{"formula": "methylated amorphous SiO2 (a model of SiOCH), with 2.8 Si-CH3 and 1.4 OH per nm²", "case": "bis(diethylamino)silane adsorbed, 1.45 nm² cell", "xc": "transition-state theory on r2SCAN+rVV10", "remark": "not checked against measurements; one patch of a glass that a learned potential made; the slab may have a lower form", "Arrhenius parameter Ea of molecular desorption at 250 °C [eV]": 0.93, "log₁₀ of the Arrhenius prefactor for desorption of the intact molecule, in s⁻¹, at 250 °C": 19.5, "base-10 logarithm of the rate constant for desorption of the intact molecule in s⁻¹ at 150 °C": 8.4, "base-10 logarithm of the rate constant for desorption of the intact molecule in s⁻¹ at 250 °C": 10.5, "base-10 logarithm of the rate constant for desorption of the intact molecule in s⁻¹ at 350 °C": 12.0, "base-10 logarithm of the rate constant for desorption of the intact molecule in s⁻¹ at 450 °C": 13.0}
{"formula": "AlN(0001), with NH2 on three in four of the top Al atoms and NH3 on the rest", "case": "MoOF4 adsorbed, 1.00 nm² cell", "xc": "transition-state theory on rev-vdW-DF2//r2SCAN+rVV10", "remark": "not checked against measurements; includes a surface proton's move; the polar slab has an unscreened field", "Arrhenius parameter Ea of molecular desorption at 250 °C [eV]": 0.80, "base-10 logarithm of the rate constant for desorption of the intact molecule in s⁻¹ at 150 °C": 8.9, "base-10 logarithm of the rate constant for desorption of the intact molecule in s⁻¹ at 250 °C": 10.8, "base-10 logarithm of the rate constant for desorption of the intact molecule in s⁻¹ at 350 °C": 12.0, "base-10 logarithm of the rate constant for desorption of the intact molecule in s⁻¹ at 450 °C": 12.9}
{"formula": "W(110) with a (2×1) overlayer of 0.5 ML O in threefold hollow sites", "case": "HfCl4 adsorbed, cell footprint 1.13 nm²", "xc": "transition-state theory on rev-vdW-DF2//r2SCAN+rVV10", "remark": "not checked against measurements", "Arrhenius parameter Ea of molecular desorption at 250 °C [eV]": 1.65, "base-10 logarithm of the rate constant for desorption of the intact molecule in s⁻¹ at 150 °C": -2.5, "base-10 logarithm of the rate constant for desorption of the intact molecule in s⁻¹ at 250 °C": 1.3, "base-10 logarithm of the rate constant for desorption of the intact molecule in s⁻¹ at 350 °C": 3.8, "base-10 logarithm of the rate constant for desorption of the intact molecule in s⁻¹ at 450 °C": 5.6}
{"formula": "bare (100) face of TiN", "case": "MoCl5 adsorbed on a full inhibitor layer of acetylacetone (enol) (bound by Hacac → C5H7O2* + ½ H2; 3.4 per nm²), less one molecule per cell,, cell footprint 1.78 nm²", "xc": "transition-state theory on rev-vdW-DF2//r2SCAN+rVV10", "remark": "not checked against measurements; with estimated vibrations", "Arrhenius parameter Ea of molecular desorption at 400 °C [eV]": 2.46, "base-10 logarithm of the rate constant for desorption of the intact molecule in s⁻¹ at 250 °C": -4.4, "base-10 logarithm of the rate constant for desorption of the intact molecule in s⁻¹ at 400 °C": 0.9, "base-10 logarithm of the rate constant for desorption of the intact molecule in s⁻¹ at 550 °C": 4.2}
{"formula": "amorphous Si3N4 with 4.3×10¹⁴ cm⁻² NH2 and 4.3×10¹⁴ cm⁻² NH", "case": "MoO2Cl2 adsorbed on a full inhibitor layer of butanoic acid (bound by nPrCOOH + NH2* → C4H7O2* + NH3; 4.3 per nm²), cell footprint 1.16 nm²", "xc": "transition-state theory on rev-vdW-DF2//r2SCAN+rVV10", "remark": "not checked against measurements; one patch of a glass that a learned potential made; the slab has a lower form; with estimated vibrations", "Arrhenius parameter Ea of molecular desorption at 400 °C [eV]": 0.75, "base-10 logarithm of the rate constant for desorption of the intact molecule in s⁻¹ at 250 °C": 10.3, "base-10 logarithm of the rate constant for desorption of the intact molecule in s⁻¹ at 400 °C": 11.9, "base-10 logarithm of the rate constant for desorption of the intact molecule in s⁻¹ at 550 °C": 12.9}
{"formula": "clean Ru(0001) surface", "case": "(cyclopentadienyl)tris(dimethylamido)hafnium adsorbed on a full inhibitor layer of trichloro(propyl)silane (bound by Si(nPr)Cl3 → SiC3H7Cl* + 2 Cl*; 1.3 per nm²), cell footprint 1.57 nm²", "xc": "transition-state theory on rev-vdW-DF2//r2SCAN+rVV10", "remark": "not checked against measurements; with estimated vibrations", "Arrhenius parameter Ea of molecular desorption at 250 °C [eV]": 2.41, "base-10 logarithm of the rate constant for desorption of the intact molecule in s⁻¹ at 150 °C": -4.8, "base-10 logarithm of the rate constant for desorption of the intact molecule in s⁻¹ at 250 °C": 0.7, "base-10 logarithm of the rate constant for desorption of the intact molecule in s⁻¹ at 350 °C": 4.4}
{"formula": "amorphous Al2O3 with 7.2 OH per nm²", "case": "SiCl4 adsorbed, 1.11 nm² cell", "xc": "transition-state theory on ωB97M-V//r2SCAN+rVV10", "remark": "not checked against measurements; includes a surface proton's move; one patch of a glass that a learned potential made; the slab has a lower form", "Arrhenius parameter Ea of molecular desorption at 250 °C [eV]": 0.84, "base-10 logarithm of the rate constant for desorption of the intact molecule in s⁻¹ at 150 °C": 6.9, "base-10 logarithm of the rate constant for desorption of the intact molecule in s⁻¹ at 250 °C": 8.9, "base-10 logarithm of the rate constant for desorption of the intact molecule in s⁻¹ at 350 °C": 10.1, "base-10 logarithm of the rate constant for desorption of the intact molecule in s⁻¹ at 450 °C": 11.1}
{"formula": "amorphous HfO2 with 6.7 OH per 100 Å² of surface", "case": "(cyclopentadienyl)trimethoxohafnium adsorbed on a full inhibitor layer of bis(dimethylamino)dimethylsilane (bound by SiMe2(NMe2)2 + H* → SiC4H12N* + C2H7N; 1.7 per nm²), cell footprint 1.19 nm²", "xc": "transition-state theory on optB88-vdW//r2SCAN+rVV10", "remark": "not checked against measurements; one patch of a glass that a learned potential made; with estimated vibrations", "Arrhenius parameter Ea of molecular desorption at 250 °C [eV]": 0.91, "base-10 logarithm of the rate constant for desorption of the intact molecule in s⁻¹ at 150 °C": 7.5, "base-10 logarithm of the rate constant for desorption of the intact molecule in s⁻¹ at 250 °C": 9.6, "base-10 logarithm of the rate constant for desorption of the intact molecule in s⁻¹ at 350 °C": 11.0}
{"formula": "hydroxylated ZrO2(-111) in the monoclinic phase, with 4.5 bridging OH/nm²", "case": "MoO2Cl2 adsorbed on a full inhibitor layer of acetylacetone (enol) (bound by Hacac + OH* → C5H7O2* + H2O; 3.0 per nm²), less one molecule per cell,, cell footprint 1.33 nm²", "xc": "transition-state theory on rev-vdW-DF2//r2SCAN+rVV10", "remark": "not checked against measurements; the reference layer relaxed to a lower form; with estimated vibrations", "Arrhenius parameter Ea of molecular desorption at 400 °C [eV]": 1.01, "base-10 logarithm of the rate constant for desorption of the intact molecule in s⁻¹ at 250 °C": 8.9, "base-10 logarithm of the rate constant for desorption of the intact molecule in s⁻¹ at 400 °C": 11.1, "base-10 logarithm of the rate constant for desorption of the intact molecule in s⁻¹ at 550 °C": 12.5}
{"formula": "amorphous TiO2 with 4.1 OH per 100 Å² of surface", "case": "MoO2Br2 adsorbed, cell footprint 1.46 nm²", "xc": "transition-state theory on rev-vdW-DF2//r2SCAN+rVV10", "remark": "not checked against measurements; one patch of a glass that a learned potential made", "Arrhenius parameter Ea of molecular desorption at 250 °C [eV]": 0.89, "base-10 logarithm of the rate constant for desorption of the intact molecule in s⁻¹ at 150 °C": 7.9, "base-10 logarithm of the rate constant for desorption of the intact molecule in s⁻¹ at 250 °C": 10.0, "base-10 logarithm of the rate constant for desorption of the intact molecule in s⁻¹ at 350 °C": 11.3, "base-10 logarithm of the rate constant for desorption of the intact molecule in s⁻¹ at 450 °C": 12.3}
{"formula": "clean Cu(111) surface", "case": "tetrakis(dimethylamido)hafnium adsorbed on a full inhibitor layer of 1,2,4-triazole (bound by triazole → C2H2N3* + ½ H2; 5.4 per nm²), less one molecule per cell,, cell footprint 1.48 nm²", "xc": "transition-state theory on rev-vdW-DF2//r2SCAN+rVV10", "remark": "not checked against measurements; a better pose may have been missed; the inhibitors move aside, over an unknown barrier; with estimated vibrations", "Arrhenius parameter Ea of molecular desorption at 250 °C [eV]": 1.13, "base-10 logarithm of the rate constant for desorption of the intact molecule in s⁻¹ at 150 °C": 8.8, "base-10 logarithm of the rate constant for desorption of the intact molecule in s⁻¹ at 250 °C": 11.4}
{"formula": "clean Mo(110) surface", "case": "bis(ethylbenzene)molybdenum adsorbed on a full inhibitor layer of pyridine (bound by pyridine → C5H4N* + ½ H2; 4.6 per nm²), less one molecule per cell,, cell footprint 1.54 nm²", "xc": "transition-state theory on r2SCAN+rVV10", "remark": "not checked against measurements; a structure isn't fully relaxed; with estimated vibrations", "Arrhenius parameter Ea of molecular desorption at 250 °C [eV]": 0.60, "log₁₀ of the Arrhenius prefactor for desorption of the intact molecule, in s⁻¹, at 250 °C": 18.4, "base-10 logarithm of the rate constant for desorption of the intact molecule in s⁻¹ at 150 °C": 11.3, "base-10 logarithm of the rate constant for desorption of the intact molecule in s⁻¹ at 250 °C": 12.7}